Computed values

Compound	Symmetry	System	Functional	Lattice heat conductivity [W/(m K)]	kL (no isotope scattering) [W/(m K)]	Phonon thermal conductivity κph in grains of size 100 nm [W/(m K)]	Phonon thermal diffusivity [mm²/s]	Constant-volume volumetric heat capacity ρc_v [MJ/(m³ K)]	Heat-capacity-weighted anharmonic linewidth-to-frequency ratio in percent
SrCd2As2	P-3m1	at 300 K	r2SCAN+rVV10	3.2	3.3	2.0	2.1	1.58	2.9